| Formula | System | Theory | Remark | log10 of the rate per empty site in s⁻¹ for gas-phase reactant at 1 Torr crossing the barrier at 25 °C | log10 of the rate per empty site in s⁻¹ for gas-phase reactant at 1 Torr crossing the barrier at 250 °C | log10 of the rate per empty site in s⁻¹ for gas-phase reactant at 1 Torr crossing the barrier at 600 °C | lg(k/s⁻¹) at 25 °C, reactant already adsorbed | lg(k/s⁻¹) at 250 °C, reactant already adsorbed |
|---|---|---|---|---|---|---|---|---|
| Si(111):H with one H per top Si | etch step (*Si)GeI3 + HF(g) → *SiH + GeI3F(g) (HF breaking the last Ge-Si back bond), 1.15 nm² surface cell | transition-state theory on rev-vdW-DF2//r²SCAN+rVV10 | r2SCAN+rVV10 missed its lab check on barriers | -28.3 | -14.9 | -7.7 | -23.0 | -8.2 |